DFT results

TiIr2Zn (space group P4/mmm, #123) by DFT (r2SCAN) → volume 14.1 Å³/atom
W2GaC (space group P6_3/mmc, #194), P = 4.5 GPa by DFT (r2SCAN) → volume 13.0 Å³/atom
Al2Si (space group P4/nmm, #129) by LAK → volume 15.9 Å³/atom
V2TiReS8 (space group Pmm2, #25) by rVV10 → volume 18.2 Å³/atom